Calculated properties

r2SCAN gives SrVO2N (P4mm) a total magnetic moment per atom of 0.00 μB/atom.

r2SCAN+U predicts that Na2NiF6 (Fm-3m) has a theoretical lowest direct bandgap of 2.79 eV.

HSE06+D3 predicts that BiAsO3 (P21/c) has an optical dielectric constant of 4.54, a lowest zone-centre optical mode frequency of 36 cm⁻¹, a top of the phonon spectrum at Γ with the LO–TO correction applied of 801 cm⁻¹ and an in-plane optical anisotropy Δn of 0.071.

time-dependent r2SCAN predicts that Ru2Ir7C (P-6m2) has a TDDFT principal electron energy-loss peak position of 33.7 eV.

HSE06 predicts that Cu3Ga5As2Se6 (P-42m) has a total magnetic moment per atom of 0.00 μB/atom.

rev-vdW-DF2 gives Zr2AsTe2 (R-3m) a heat of formation of -1.04 eV per atom.

r2SCAN gives Li2PtSi (P63/mmc) a mean absorption cross section per unit volume of a small sphere in water at wavelengths from 700 to 1350 nm of 12.4 μm² per μm³ and a mean absorption cross section per unit volume of a small sphere in water at wavelengths from 400 to 700 nm of 22.3 μm² per μm³.

r2SCAN predicts that CaIrGe2 (Immm) has a total magnetic moment per atom of 0.00 μB/atom.